formula & case & theory & remark & total spin magnetic moment (q = +1) [μB] & shortest interatomic distance from the Si atom to a bonded neighbor, Si, charge state +1 [Å] & partial charge of the silicon atom from intrinsic atomic orbitals, charge state +1 [e] \\
\hline
Si(001)/SiO$_2$ interface & Si dangling bond (backed by three Si, a model of the Pb1 centre) near the interface, Si side of interface 2, d = 0.7 Å & HSE06 & one site in one model & 0.00 & 2.3 & 0.15 \\